Simulation summary

Formula  Functional  Remark  Formation energy of the Rh vacancy [eV]  Formation energy of the Rh self-interstitial [eV]
Rh self-diffusion along the Σ9 (114)[1-10] symmetric tilt grain boundary in fcc Rh  RPBE  the same calculation in r2SCAN missed its lab check  1.24  2.83